DFT results

1. amorphous HfO2 with 6.7 F per nm², ligand transfer F* + AlCl2(CH3) → Cl* + AlFCl(CH3), which hands Cl to a top Hf atom (originally bonded to 5 F and 1 O), 1.19 nm² cell: transition-state theory on HSE06-D3(BJ)//r²SCAN+rVV10 (remark: r2SCAN+rVV10 missed its lab check on barriers; a higher saddle may lie on the way; one patch of a glass that a learned potential made; the products lie above the transition state; the surface is metastable, as it has a lower form) log10 k_ads→TS (s⁻¹) at 150 °C, adsorbed state as reactant 4.7, log10 k_ads→TS (s⁻¹) at 250 °C, adsorbed state as reactant 6.2, log10 k_ads→TS (s⁻¹) at 350 °C, adsorbed state as reactant 7.2
2. scandium iodide ScI3 [R-3, no. 148]: optB88-vdW//rev-vdW-DF2 (remark: not checked against measurements) enthalpy of formation at 298 K from solid Sc and I2 gas at 1 bar (harmonic approximation) -1.648 eV atom⁻¹